[PET-MAD-S 1.6 (machine-learned potential)] zincblende GaAs: Vickers hardness (empirical model) = 6.109 GPa, longitudinal sound velocity v_l (polycrystalline) = 4.706 km s⁻¹, shear sound speed (polycrystalline) = 2.773 km s⁻¹, Debye temperature derived from elastic moduli = 322.5 K; vs expt.: microindentation hardness = 7.21 GPa, longitudinal speed of sound = 5150 m/s, transverse speed of sound = 3.35 km/s (single crystal, 300 K, piezoelectrically active shear mode), Debye temperature = 355 K (zincblende)
[GFN1-xTB (tight binding)] diamond cubic Si (Fd-3m): Vickers hardness (empirical model) = 7.066 GPa, longitudinal sound velocity v_l (polycrystalline) = 8.307 km s⁻¹, shear sound speed (polycrystalline) = 4.697 km s⁻¹, Debye temperature derived from elastic moduli = 555.1 K; vs expt.: Vickers hardness = 1100 kgf/mm², longitudinal speed of sound = 8.95 km/s (298 K, isotropic average from elastic moduli), transverse speed of sound = 5.84 km/s (approximate, anisotropic), Debye temperature = 647 K (diamond, 0 K)
[GFN1-xTB (tight binding)] diamond-cubic Ge (Fd-3m): Vickers hardness (empirical model) = 5.076 GPa, longitudinal sound velocity v_l (polycrystalline) = 4.805 km s⁻¹, shear sound speed (polycrystalline) = 2.607 km s⁻¹, Debye temperature derived from elastic moduli = 298.6 K; vs expt.: Vickers hardness = 780 kgf/mm², or 7.65 GPa (diamond), longitudinal speed of sound = 5.295 km/s (cubic, 0 K), transverse speed of sound = 3.207 km/s (cubic, 0 K), Debye temperature = 370 K (diamond, 0 K)
[GGA-PBE] zincblende GaSb (No. 216): Vickers hardness (empirical model) = 4.280 GPa, longitudinal sound velocity v_l (polycrystalline) = 3.951 km s⁻¹, shear sound speed (polycrystalline) = 2.314 km s⁻¹, Debye temperature derived from elastic moduli = 245.8 K; vs expt.: Knoop hardness = 4.48 GPa (sphalerite, varies by 0.27 GPa with indenter orientation), longitudinal speed of sound = 4.3 km/s, transverse speed of sound = 2.52 km/s, Debye temperature = 266 K (zincblende, 300 K)